First-principles data

Ba2VF6 (P21/c) | r²SCAN+U | J_s 0.23 T